{"formula": "NaBa3Nb2O9", "sg": "#164", "case": "substitutional N on the O site (next to 2 Nb), on 1 of 18 sublattice sites", "xc": "SevenNet-l3i5 (machine-learned potential)", "substitutional energy [eV]": 4.69}
{"formula": "(110)-oriented MnFe2Co surface", "sg": "#25", "case": "5.7 Å slab", "xc": "hybrid DFT (HSE06)", "work function φ [eV]": 3.87}
{"formula": "Ta4GeSi", "sg": "P4/mcc", "xc": "r2SCAN+SOC", "remark": "doubtful: it includes the strain energy of another functional's geometry", "formation enthalpy [eV atom⁻¹]": -0.49}
{"formula": "(10-10)-oriented Fe2Co3Ge surface", "sg": "#164", "case": "10.3 Å slab", "xc": "DFT (r2SCAN)", "net magnetization [μB/atom]": 1.79}
{"formula": "(311)-oriented Pt surface", "sg": "#225", "case": "5.9 Å slab", "experiment": "Pt (Fm-3m): mean surface energy = 2.28 J/m² (polycrystal)", "xc": "DFT (r2SCAN)", "surface formation energy [J m-2]": 1.82}
{"formula": "HfZrIr6", "sg": "P4/mmm", "case": "Ti substituting for Zr, 1 in 4", "xc": "OFR2", "electronic DOS in a window of about ±0.4 eV centered on the Fermi energy [states/eV per atom]": 0.750}
{"formula": "K5RbAu2Br4", "sg": "#5", "xc": "hybrid DFT (HSE06)", "G_VRH [GPa]": 6.78, "Young's modulus (Voigt–Reuss–Hill average) [GPa]": 17.21, "alloy formation enthalpy from the Immm parent compounds Rb3AuBr2 and K3AuBr2 [meV atom⁻¹]": 1.795, "Poisson's ratio from the Hill-averaged bulk and shear moduli": 0.269, "longitudinal wave velocity of the polycrystalline aggregate [km/s]": 2.466, "polycrystalline shear wave velocity [km/s]": 1.386}
{"formula": "(11-20)-oriented NbTi2SiC4 surface", "sg": "#156", "case": "4.9 Å slab", "xc": "DFT (r2SCAN)", "work function φ [eV]": 3.85}